r²SCAN predicts that Ge2SiN4 (space group #122) has a theoretical bandgap energy of 3.0 eV.